First-principles data

Calculations on Si2CN4 (space group Aea2) (+2.4% biaxial strain in the (001) plane) with PBE (remark: doubtful) yield a mh* (harmonic average over directions) of 1.742 m0.
Calculations on In2ZnF4 (space group I4/mmm, No. 139) with r²SCAN yield a mh* (harmonic average over directions) of 1.239 m0.
With PBE, we obtain for SrHfO3 (space group Imma) (+3% biaxial strain in the (001) plane, other dimensions held) (remark: doubtful) a mh* (harmonic average over directions) of 2.195 m0.
With r²SCAN, we obtain for Sc2TaVO8 (space group I-4, No. 82) (-3% biaxial strain in the (001) plane, other dimensions held) a mh* (harmonic average over directions) of 2.054 m0 and an average in-plane stress (tensile positive) of -16.99 GPa.
Calculations on MnPbO4 (space group Cmmm) with mBJ yield a mh* (harmonic average over directions) of 2.667 m0 and a highest spin magnetic moment among all atomic sites of 2.590 μB.
Calculations on Li2NbVF6 (space group R3) (+2.25% shear strain between [0001] and [11-20]) with PBEsol (remark: doubtful) yield a mh* (harmonic average over directions) of 2.870 m0, a strain energy Es of 0.618 meV per atom and a τ of 0.888 GPa.
With PBE+D3(BJ), we obtain for HgZnS2 (space group P63mc) a mh* (harmonic average over directions) of 0.227 m0.
Calculations on ScInN2 (space group P3m1, No. 156) (at 5 GPa) with PBEsol (remark: doubtful) yield a mh* (harmonic average over directions) of 1.540 m0, an elastic modulus C33 of 146.5 GPa, a Poisson's ratio (Hill) of 0.373 and a polycrystalline longitudinal sound velocity of 6.200 km s⁻¹.
With PBEsol, we obtain for GaAlNP (space group Cm) (-2% biaxial strain in the (010) plane) a mh* (harmonic average over directions) of 0.268 m0, a strain energy Es of 8.414 meV per atom and an average in-plane stress (tensile positive) of -4.416 GPa.
With GLLB-SC, we obtain for a two-dimensional crystal of Sn2Ge2Se5S3 (+1.2% biaxial strain in its plane) a mh* (harmonic average over directions) of 0.396 m0.
Calculations on ScGe2SbS5 (space group P3m1, No. 156) (+2% biaxial strain in the (0001) plane) with LDA yield a mh* (harmonic average over directions) of 0.487 m0.
Calculations on In2GaAl3N6 (space group Cm, No. 8) (+0.75% biaxial strain in the (001) plane) with PBE (remark: doubtful) yield a mh* (harmonic average over directions) of 0.573 m0.
With LDA+U, we obtain for Sn2SbVO6 (space group Amm2) (on the lattice of Sn2SbNbO6) (remark: doubtful) a mh* (harmonic average over directions) of 1.578 m0.
Calculations on NaLiB2F8 (space group Amm2, No. 38) (-1% biaxial strain in the (010) plane) with PBEsol (remark: doubtful) yield a mh* (harmonic average over directions) of 6.088 m0.
Calculations on Sc2GaAlO6 (space group P-6m2, No. 187) (-0.75% uniaxial strain along [1-100]) with SCAN yield a mh* (harmonic average over directions) of 1.191 m0.
With r²SCAN, we obtain for Ba3Ti2SnO9 (space group Cmmm, No. 65) (-3% biaxial strain in the (001) plane) (remark: doubtful) a mh* (harmonic average over directions) of 1.204 m0.